Compound, Functional, Minimum interfacial distance [angstrom], Interface dipole Δ [eV]
P63/mmc C(0001) on I41/a CaZnF4(101), r2SCAN+rVV10, 2.73, -0.246